DFT results

## ordered Cs₀.₄Li₀.₆I (space group C2/m), mobile holes (h⁺)
r²SCAN+SOC results
absolute Seebeck coefficient S(T = 300 K) at doping level N = 1e+18 cm⁻³: 518 μV/K
absolute Seebeck coefficient S(T = 300 K) at doping level N = 1e+19 cm⁻³: 323 μV/K
absolute Seebeck coefficient S(T = 300 K) at doping level N = 1e+20 cm⁻³: 149 μV/K
absolute Seebeck coefficient S(T = 300 K) at doping level N = 1e+21 cm⁻³: 42 μV/K

## Ge3N4 (space group P31c), electrons
r²SCAN+SOC results
absolute Seebeck coefficient S(T = 300 K) at doping level N = 1e+18 cm⁻³: -322 μV/K
absolute Seebeck coefficient S(T = 300 K) at doping level N = 1e+19 cm⁻³: -142 μV/K
absolute Seebeck coefficient S(T = 300 K) at doping level N = 1e+20 cm⁻³: -38 μV/K